orthorhombic strontium oxide (SrO₂) (Cmcm), (100) surface, 5.2 Å film by HSE12 => valence band maximum below the vacuum level 5.32 eV